HISS run on CaPb2Te3, slab model of the (010) surface, about 10 Å thick, with Sr for the outermost Ca finished: VBM depth below vacuum = 4.72 eV
HSE06 run on FeNb2O6 (C2/m), (010) surface, 5.6 Å film finished: VBM depth below vacuum = 5.13 eV
GGA-PBEsol run on trigonal Cs2PtF6(11-20) surface (P-3m1, no. 164), 6.2 Å film finished: VBM depth below vacuum = 5.79 eV
GGA-PBEsol run on YNiF5 (C2/c), (100) surface, 8.1 Å film (remark: not the ground state) finished: VBM depth below vacuum = 6.75 eV
r2SCAN+D3(BJ) run on ZrBrCl (R3m), sheet, 1 layer (remark: doubtful) finished: VBM depth below vacuum = 4.20 eV
HISS run on monoclinic Cs2Tl3Cl5(100) surface (C2/m, no. 12), 20.0 Å film finished: VBM depth below vacuum = 6.12 eV
r²SCAN run on tetragonal Ga3Al2N2P3(100) surface (I-4m2, no. 119), 5.4 Å film finished: VBM depth below vacuum = 4.75 eV
r2SCAN+rVV10+SOC run on monoclinic USb2O6 (C2/m, no. 12), two-dimensional crystal, 1 layer finished: VBM depth below vacuum = 6.64 eV
LDA run on CdInSbSe, slab model of the (11-20) surface, about 9 Å thick (on the ordered crystal's own axes) finished: VBM depth below vacuum = 5.20 eV
HSE06+D3(BJ) run on SnPt3S4Se4 (Cm), sheet, 1 layer (remark: doubtful) finished: VBM depth below vacuum = 6.40 eV
LDA run on tetragonal MgHgTe2(110) surface (I-42d, no. 122), 13.7 Å film finished: VBM depth below vacuum = 5.51 eV
HISS run on hexagonal ZnMoN2(11-20) surface (P6_3/mmc, no. 194), 5.8 Å film finished: VBM depth below vacuum = 4.43 eV
LDA run on Mn2SnS6 (C2/m), sheet, 1 layer finished: VBM depth below vacuum = 6.24 eV
r²SCAN run on tetragonal Rb2PBr5(100) surface (I4mm, no. 107), 7.7 Å film finished: VBM depth below vacuum = 6.09 eV
HLE16 run on RbGeVCl6 (P312), (11-20) surface, 13.0 Å film finished: VBM depth below vacuum = 7.55 eV
r²SCAN run on monoclinic CaBiS2Cl(100) surface (C2/m, no. 12), 13.2 Å film finished: VBM depth below vacuum = 5.64 eV
r²SCAN run on trigonal NaLi2LaP2(11-20) surface (P-3m1, no. 164), 10.7 Å film finished: VBM depth below vacuum = 3.91 eV
MS1 run on Bi3InSb2Te9, sheet (remark: doubtful) finished: VBM depth below vacuum = 5.20 eV
HISS run on RbLi2BiCl6 (R-3), (11-20) surface, 9.9 Å film (remark: doubtful: the cell's symmetry or starting geometry may have kept it from a lower structure) finished: VBM depth below vacuum = 8.19 eV
HSE06 run on BaSrTe2 (P4/mmm), (110) surface, 17.0 Å film finished: VBM depth below vacuum = 4.81 eV
GGA-PBEsol run on orthorhombic Cd2HgSe2Te(010) surface (Imm2, no. 44), 11.1 Å film finished: VBM depth below vacuum = 5.27 eV
SOGGA run on monoclinic CuCdAlTe3(010) surface (Cm, no. 8), 8.7 Å film finished: VBM depth below vacuum = 4.90 eV
GGA-PBEsol run on AgBiSF2 (Cmcm), (100) surface, 7.6 Å film finished: VBM depth below vacuum = 6.13 eV
r2SCAN+D3(BJ) run on Bi2O2BrI (P4mm), sheet, 1 layer (remark: doubtful) finished: VBM depth below vacuum = 6.72 eV